GaIr2Zn in P4/mmm, tetragonal, on the lattice of Ir2ZnAl by GGA-PBEsol -> resistivity at 300 K 3.0 μΩ cm
CdSiSr in I-4m2, tetragonal, on the lattice of SrAgSi by r²SCAN -> resistivity at 300 K 59.8 μΩ cm
CN5Zr6 in R32, rhombohedral, on the lattice of Nb6CN5 by r²SCAN -> resistivity at 300 K 51.4 μΩ cm
C2GeSbTi4 in P-6m2, hexagonal by GGA-PBEsol -> resistivity at 300 K 20.5 μΩ cm
NiAs-type AsTi, at 6 GPa by r²SCAN -> resistivity at 300 K 31.5 μΩ cm
As2Ga3N in P3m1, trigonal, at 6 GPa by GGA-PBEsol (remark: doubtful) -> resistivity at 300 K 70.3 μΩ cm
MoTa3W2 in P4/mmm, tetragonal by GGA-PBEsol -> resistivity at 300 K 5.4 μΩ cm
CuGaNiRu in F-43m, cubic by GGA-PBEsol -> resistivity at 300 K 16.7 μΩ cm
N6Ta2TiV3 in P3m1, trigonal by r²SCAN (remark: doubtful) -> resistivity at 300 K 47.1 μΩ cm
Ba2Cu3 in R-3m by GGA-PBEsol (remark: doubtful) -> resistivity at 300 K 30.9 μΩ cm
C3Ta2TiW in R3m, rhombohedral by GGA-PBEsol -> resistivity at 300 K 73.8 μΩ cm
AuCaSi in P4/nmm, tetragonal, on the lattice of CaRhSi by GGA-PBEsol -> resistivity at 300 K 44.0 μΩ cm